Calculated properties

According to Boltzmann equation in r2SCAN, AlGa3N4 (space group Cm, #8) has a Wigner coherence term as a fraction of the total lattice thermal conductivity at 300 K (r2SCAN, Boltzmann transport) of 0.07 %, a max-to-min anisotropy ratio of the phonon thermal conductivity at 300 K from r²SCAN BTE calculations of 1.31, a κ_lat along the lowest-conductivity axis (T = 300 K, BTE, r²SCAN) of 121.35 W m-1 K-1, a mean relative phonon linewidth at 300 K (BTE, r2SCAN) of 0.30 % and a r²SCAN-calculated mean κph at 300 K of 139.75 W m-1 K-1.
At the Boltzmann equation in r2SCAN level, kesterite Cu2ZnGeS4 (space group I-4) shows a Wigner coherence term as a fraction of the total lattice thermal conductivity at 300 K (r2SCAN, Boltzmann transport) of 2.00 %, a max-to-min anisotropy ratio of the phonon thermal conductivity at 300 K from r²SCAN BTE calculations of 1.02, a κ_lat along the lowest-conductivity axis (T = 300 K, BTE, r²SCAN) of 8.15 W m-1 K-1, a mean relative phonon linewidth at 300 K (BTE, r2SCAN) of 2.90 % and a r²SCAN-calculated mean κph at 300 K of 8.24 W m-1 K-1.
At the Boltzmann equation in r2SCAN+rVV10 level, Al2SnTe (space group I-42d, #122) shows a Wigner coherence term as a fraction of the total lattice thermal conductivity at 300 K (r2SCAN, Boltzmann transport) of 1.00 %, a max-to-min anisotropy ratio of the phonon thermal conductivity at 300 K from r²SCAN BTE calculations of 1.16, a κ_lat along the lowest-conductivity axis (T = 300 K, BTE, r²SCAN) of 16.60 W m-1 K-1, a mean relative phonon linewidth at 300 K (BTE, r2SCAN) of 0.70 % and a direction-averaged lattice thermal conductivity κL at 300 K from dispersion-corrected r2SCAN of 18.4 W m-1 K-1.
At the Boltzmann equation in r2SCAN level, GaO6Y3 (space group Cmc21, #36) shows a Wigner coherence term as a fraction of the total lattice thermal conductivity at 300 K (r2SCAN, Boltzmann transport) of 7.74 %, a max-to-min anisotropy ratio of the phonon thermal conductivity at 300 K from r²SCAN BTE calculations of 1.66, a κ_lat along the lowest-conductivity axis (T = 300 K, BTE, r²SCAN) of 4.37 W m-1 K-1, a mean relative phonon linewidth at 300 K (BTE, r2SCAN) of 1.81 % and a r²SCAN-calculated mean κph at 300 K of 5.73 W m-1 K-1.